{"compound": "V10Mn", "space_group": "C2/m", "system": "(100) surface, 20.6 Å film", "method": "OFR2", "N(E) within ~0.2 eV of EF [states/eV per atom]": 1.438}